Simulation summary

Calculations on the reaction H2(g) + Cl* → H* + HCl(g) (exchange with a surface group; the two bonds swap partners) at a surface C atom at a step's edge on otherwise H-covered 4H-SiC(0001) with bilayer steps (a neighbouring C bears H, 2.62 nm² cell) with transition-state theory on rev-vdW-DF2//r2SCAN+rVV10 (remark: not checked against measurements; other bonds change too) yield a log10(rate/s⁻¹) per free site from the gas at 1 Torr, 1100 °C of -3.7, a log10(rate/s⁻¹) per free site from the gas at 1 Torr, 1350 °C of -2.3 and a log10(rate/s⁻¹) per free site from the gas at 1 Torr, 1600 °C of -1.3.
Calculations on a Li interstitial in β-gallium sesquioxide (+1 charge state, 1 × 10²⁰ defects per cm³, excluding scattering by free carriers, isotropic average) with r2SCAN + T-matrix and Boltzmann transport (remark: this method missed its lab check on dopants that give free carriers; the defect's scattering is probably a little low) yield a lattice contribution to the thermal conductivity at 200 K of 25.6 W/(m·K), a lattice contribution to the thermal conductivity at 400 K of 12.1 W/(m·K) and a lattice contribution to the thermal conductivity at 600 K of 8.04 W/(m·K).